DFT results

[DFT-PBE] Cd₂Zn₂TeSe₃ (Fmm2, #42) (remark: without LO-TO splitting): highest zone-center phonon frequency = 189 cm-1
[TPSS] orthorhombic PtSi (Pnma), -3.6% biaxial strain in the (001) plane, other dimensions held: density of states within about 0.2 eV of the Fermi level = 0.241 states/eV per atom
[DFT-PBEsol] BAlN₂ (P3m1, #156): density = 3.341 g/cm³, mean distance to the nearest neighbour = 1.658 Å, lattice constant a = 2.842 Å, lattice constant c = 9.355 Å, mean distance from the B site to its 4 nearest neighbours = 1.676 Å
[rev-vdW-DF2] AlGa₂N₃ (Imm2, #44), +1% biaxial strain parallel to (001): volume = 11 Å³/atom
[HSE06@PBE] Mg3Bi2S2Cl8 (C2/m): calculated band gap = 3.0 eV
[DFT-HSE06] alpha-germanium telluride, (0001)-plane biaxial strain: -2.4%, cell clamped out of plane (remark: doubtful: the step to a band edge, which was taken from another method's bands, may not hold here): calculated band gap = 0.2 eV; vs expt.: unstrained GeTe (R3m): optical gap 0.8 eV (crystalline, approximate absorption edge, probably Burstein-shifted above the true gap)
[DFT-PBEsol] WMoS4, sheet: ionization energy = 5.9 eV
[GW (G0W0 from PBE)] ordered GeS₀.₅Te₀.₅ (Cm, #8), -1.5% biaxial strain parallel to (100): calculated band gap = 0.4 eV
[DFT-PBEsol] tungsten diphosphide (C2/m, #12), ε_[100] = -1.5%, uniaxial: density of states within about 0.2 eV of the Fermi level = 0.263 states/eV per atom, energy relative to the unstrained cell = 4.264 meV/atom, uniaxial stress, positive in tension = -6.308 GPa
[DFT-PBEsol] Cu₃Zn₂Al₅ (Cm, #8), ε_[001] = -2.4%, uniaxial: density of states within about 0.2 eV of the Fermi level = 0.237 states/eV per atom, energy relative to the unstrained cell = 1.922 meV/atom, uniaxial stress, positive in tension = -2.099 GPa
[DFT-PBE] TlInSSe (P4/mmm, #123): calculated band gap = 0.0 eV
[PBE+D3(BJ)] Hf4S7Se (P3m1) (remark: without LO-TO splitting): highest zone-center phonon frequency = 328 cm-1